LDA run on MoSTe [Cm] finished: calculated band gap = 0.61 eV
LDA run on NiPO3 [C2/m], freestanding sheet, N = 2 layers (remark: not the ground state) finished: maximum site-projected spin moment = 1.506 μB
LDA run on SnMgTiTe4 [R3m] finished: electronic DOS in a window of about ±0.2 eV centered on the Fermi energy = 0.537 states/eV per atom, spin polarization around the Fermi energy = 51.44 %, maximum site-projected spin moment = 0.403 μB
LDA run on rock salt LiH, (110) surface plane, 9.9 Å slab (remark: doubtful: it includes the strain energy of another functional's geometry) finished: surface formation energy = 0.88 J m⁻²